DFT results

1. IrCo7Ni2 in C2/m, (100) surface, 12.5 Å film: HISS computed electronic band gap 0.00 eV
2. W₅RuIr₄ in P4/mmm: DFT-r2SCAN computed electronic band gap 0.00 eV
3. Y₃PSe₂, (10-10) thin film, film thickness ~14 Å, {211}-oriented with respect to the parent cubic axes, La in place of the outermost Y: DFT-HSE06 computed electronic band gap 0.00 eV
4. EuIn₄, (110) thin film, approximately 9 Å thick: HISS computed electronic band gap 0.00 eV
5. MnNiCu₂(100) slab in I4/mmm, 3.5-Å-thick slab: DFT-HSE06 computed electronic band gap 0.00 eV
6. MnPt₂Al(110) slab in P4/mmm, 8.0-Å-thick slab: DFT-HSE06 (remark: not the ground state) computed electronic band gap 0.00 eV
7. CaIrGa₃(100) slab in I4mm, 6.3-Å-thick slab: DFT-PBEsol computed electronic band gap 0.00 eV
8. BaCaTe₂ in P4/mmm: B3PW91 computed electronic band gap 2.72 eV
9. HfSnSe4 in P21/m, sheet, 2 layers: HSEsol computed electronic band gap 1.26 eV
10. Ca₂Pd₄InSn, (10-10) thin film, approximately 8 Å thick: DFT-HSE06 computed electronic band gap 0.00 eV
11. Zr₃RhPd₂Al₃(10-10) slab in P-62m, 6.2-Å-thick slab: DFT-r2SCAN computed electronic band gap 0.00 eV
12. Sc₃Ru₂Ni(110) slab in P4/mmm, 4.5-Å-thick slab: DFT-HSE06 computed electronic band gap 0.00 eV
13. SrMgGe₃(001) slab in Cmcm, 4.0-Å-thick slab: DFT-HSE06 computed electronic band gap 0.00 eV
14. Rh₂CuAl₃ in P4/mmm: HISS computed electronic band gap 0.00 eV
15. tetragonal CrB(100) slab in I4₁/amd, 5.8-Å-thick slab: DFT-PBEsol computed electronic band gap 0.00 eV [experiment: bulk CrB (orthorhombic, Bf type, Cmcm): band gap 0 eV (metallic, no gap)]
16. BaMg₂FeH₈ in P-3m1: HISS computed electronic band gap 4.41 eV
17. ScZnSn(010) slab in Pnma, 4.3-Å-thick slab: r²SCAN+SOC computed electronic band gap 0.00 eV
18. AlGaGe2S6 in P312: HSE06+D3 computed electronic band gap 2.27 eV
19. In₃Ga₂P₃Sb₂ in Cm: DFT-HSE06 computed electronic band gap 0.67 eV
20. La2TiN2TeS in I4mm: OFR2 computed electronic band gap 0.42 eV
21. MgCuP in P4/nmm, (001) surface, 12.2 Å film: sX-LDA computed electronic band gap 0.48 eV
22. CrWN2 in R3m: r²SCAN+rVV10 (remark: not the ground state) computed electronic band gap 0.00 eV
23. FeTi₂Si₂(010) slab in C2/m, 3.7-Å-thick slab: PBEsol+DMFT computed electronic band gap 0.00 eV
24. Au₂Zn₂In(101) slab in I4/mmm, 10.7-Å-thick slab: DFT-r2SCAN computed electronic band gap 0.00 eV
25. ScPd₆Bi in P4/mmm: SOGGA computed electronic band gap 0.00 eV
26. Ag₈In₃(100) slab in C2/m, 9.0-Å-thick slab: DFT-r2SCAN computed electronic band gap 0.00 eV
27. trirutile LiNbWO₆(100) slab, 9.4-Å-thick slab: sX-LDA computed electronic band gap 4.20 eV
28. LaY₄Se₅(11-20) slab in R-3m, 8.1-Å-thick slab: DFT-PBEsol computed electronic band gap 0.00 eV
29. Cu₂I₃(010) slab in Cc, 12.3-Å-thick slab: BEEF-vdW computed electronic band gap 0.00 eV
30. LaLu₂NbO₇ in Cmcm: DFT-HSE06 computed electronic band gap 4.52 eV
31. Ba5Ag in P4/mmm: DFT-HSE06 computed electronic band gap 0.00 eV
32. InAlTe₃ in Cmc2₁: HSE06+D3(BJ) computed electronic band gap 1.22 eV